Computed values

## Sr4SnN4 (P-1), neutral N vacancy, N-rich
r2SCAN results
ΔEf: 1.09 eV

## CaIrZn3 (#63), neutral Ca vacancy defect (Vac(Ca)), Ca-rich
r2SCAN results
ΔEf: 1.56 eV

## InAlSe2 (#140), neutral In vacancy defect (Vac(In)), In-rich
r2SCAN results
ΔEf: 0.50 eV

## Sc6Au5Zn (#65), neutral Sc vacancy defect (Vac(Sc)), Sc-rich
r2SCAN results
ΔEf: 2.02 eV

## NiGaCrO4 (#91), neutral O vacancy defect (Vac(O)), O-rich
r2SCAN results
ΔEf: 4.69 eV

## Ba3PtZn2 (#62), neutral Pt vacancy defect (Vac(Pt)), Pt-rich
r2SCAN results
ΔEf: 2.23 eV

## Ti6Ni7Al16 (#225), neutral Ti vacancy defect (Vac(Ti)), Ti-rich
r2SCAN results
ΔEf: 2.74 eV

## baddeleyite-type NbON (P21/c), neutral N vacancy, N-rich
r2SCAN results
ΔEf: 2.17 eV

## 9R-BaRuO3 (#166), neutral O vacancy defect (Vac(O)), O-rich
r2SCAN results
ΔEf: 3.30 eV

## Ba2MgTe3 (Pnma), neutral Te vacancy, Te-rich
r²SCAN+rVV10 results
ΔEf: 3.76 eV

## stannite Cu2CdSnTe4, neutral Te vacancy defect (Vac(Te)), Te-rich
r²SCAN+rVV10 results
ΔEf: 1.87 eV

## Ruddlesden–Popper Ba3Zr2O7, neutral Zr vacancy defect (Vac(Zr)), Zr-rich
r2SCAN results
ΔEf: 15.55 eV

## LiBiBr4 (#12), neutral Bi vacancy defect (Vac(Bi)), Bi-rich
r2SCAN results
ΔEf: 4.07 eV

## Er2AlTe (Cmcm), neutral Al vacancy, Al-rich
r2SCAN results
ΔEf: 2.54 eV

## Li6Mn9O20 (#2), neutral O vacancy defect (Vac(O)), O-rich
r²SCAN+U results
ΔEf: 2.53 eV

## CsGaBi (P4/nmm), neutral Bi vacancy, Bi-rich
r²SCAN+rVV10 results
ΔEf: 1.66 eV